near-interface V_O plus F for Al2O3 on As-terminated GaAs(001), 1.8 Å into the amorphous Al2O3 from interface 1, the upper As-terminated (001) face of GaAs against Al2O3 | r²SCAN (remark: one site in one model; not checked against measurements) | Eb vs. free F atom (EF = EV of GaAs, positive when bound) 5.96 eV